We ran PET-OMAD-S (machine-learned potential) on HfZrN2 (space group P-3m1) and found that its energy relative to the P-6m2 order with 25% unlike pairs is -0.249 meV/atom.

When TaNbC2 (space group Pmm2) is calculated with DFT (LDA) (remark: doubtful: it includes the strain energy of another functional's geometry), the energy relative to the P-6m2 order with 25% unlike pairs is 0.144 meV/atom.

When hexagonal TaNbN2 (space group P-6m2) (P-6m2 configuration, 62% heteroatomic pairs) is calculated with rev-vdW-DF2 (remark: doubtful: it includes the strain energy of another functional's geometry), the energy relative to the P-6m2 order with 25% unlike pairs is 1.611 meV/atom.

We ran PET-OMAD-S (machine-learned potential) on hexagonal Ta2AsP (space group P-6m2) (P-6m2 configuration, 62% heteroatomic pairs) and found that its energy relative to the P-6m2 order with 25% unlike pairs is 16.73 meV/atom.

When orthorhombic HfWN2 (space group Ama2) is calculated with RPBE (remark: doubtful: it includes the strain energy of another functional's geometry), the energy relative to the P-6m2 order with 25% unlike pairs is -77.47 meV/atom.

When orthorhombic WMoN2 (space group Amm2) is calculated with LAK (remark: doubtful: it includes the strain energy of another functional's geometry), the energy relative to the P-6m2 order with 25% unlike pairs is 5.868 meV/atom.